Simulation summary

According to PBEsol ΔSCF on r2SCAN+rVV10 geometries, a Br atom (bonded to H, and to Al of the surface; donating an H bond to F) of intact adsorbed HBr on amorphous Al2O3 with 7.2 F per nm² (coverage 0.90 per nm²) (remark: not checked against measurements; one small patch, and a learned potential made the glass; the surface is metastable, as it has a lower form; a bond of the surface opens) has a Br 3d5/2 binding energy shift relative to Br bonded to H in gas-phase HBr of -0.37 eV.
According to PBEsol (partly with r2SCAN force constants) + T-matrix and Boltzmann transport, Ni at an interstitial site in monoclinic HfO2 (space group P21/c) (charge state +2, free-carrier scattering neglected, defect concentration 1 × 10²⁰ cm⁻³, T = 300 K, RTA) (remark: the same calculation in r2SCAN missed its lab check on dopants that give free carriers; the defect's scattering is probably a little low; the host's anharmonic force constants fit less well than usual) has a frequency up to which the spectral thermal conductivity integrates to 50% of κ_lat of 2.1 THz and a phonon mean-free-path threshold below which 50% of heat conduction occurs of 42 nm.
According to r2SCAN + defect scattering theory, a Sb dopant on a Ru site in RuAl (space group Pm-3m) (remark: not checked against measurements) has a residual resistivity per atomic percent in the dilute limit of 8.26 μΩ cm per at.%.
At the a mean-field microkinetic model on RPBE//rev-vdW-DF2 (worse than guessing on published processes) level, the MoHCp(CO)3/H2O thermal ALD process for Mo on Mo(110) (doses: 10 Pa for 2 s then 100 Pa for 10 s, with 5 s purges) (remark: this model missed its lab check; the model has no sink for the precursor's carbon, so any that stays limits growth; saturation is unsure, as dense layers rebuild the surface; no growth of Mo, with solid C favoured; that may be false, as this functional puts deposition too far uphill; not yet steady) shows a net number of Mo atoms deposited per unit area per cycle at 100 °C of 0.0083 atoms/nm² and a net number of Mo atoms deposited per unit area per cycle at 200 °C of 0.00 atoms/nm².